titanium nitride (TiN) (Fm-3m, No. 225), ordered alloy with S substituting for 1 of 8 N atoms, neutral Ti8N7S cell of symmetry Fm-3m, in tension along [100], other stresses relaxed by r²SCAN => Cauchy stress at 15% tensile strain 29.4 GPa, Cauchy stress at 17.5% tensile strain 29.2 GPa, Cauchy stress at 20% tensile strain 28.7 GPa
Os (P6_3/mmc, No. 194), in tension along [2-1-10], other stresses relaxed by PBEsol => Cauchy stress at 13.8% tensile strain 40.0 GPa, Cauchy stress at 15% tensile strain 37.9 GPa